Computed values

rev-vdW-DF2 run on Ru(EtCp)(dmpd) adsorbed on Ru(0001) precovered with 7.5 NH per nm², 1.59 nm² cell, dmpd: 2,4-dimethylpentadienyl finished: largest Ru-C bond length inside the adsorbate = 2.26 angstrom, d_max(C-C) within the adsorbate = 1.53 angstrom
harmonic transition-state theory on r²SCAN+rVV10//rev-vdW-DF2 run on elementary step BHF* + * → BF* + H* on W(110) (remark: the same calculation in rev-vdW-DF2 missed its lab check on barriers) finished: 200 °C forward rate constant, log10(k/s⁻¹) = 12.3, 300 °C forward rate constant, log10(k/s⁻¹) = 12.4, 400 °C forward rate constant, log10(k/s⁻¹) = 12.5, log10 of the reverse reaction rate per site in s⁻¹ at unit coverages and 300 °C = 9.2
RPBE on r²SCAN geometries run on Ir (No. 225), La on Ir's site at the top of the slip by 1/6[11-2] on (111) (remark: not checked against measurements) finished: segregation energy at the site closest to the fault plane (negative = bound) = -0.709 eV
r²SCAN+rVV10//rev-vdW-DF2 run on elementary step SiH2Cl* + * → SiHCl* + H* on Rh(211) (remark: not checked against measurements; a bond is so stretched that an adsorbate may be little more than its pieces; the slab's lower magnetic state isn't used) finished: energy change of the surface reaction, each species adsorbed on its own = -0.62 eV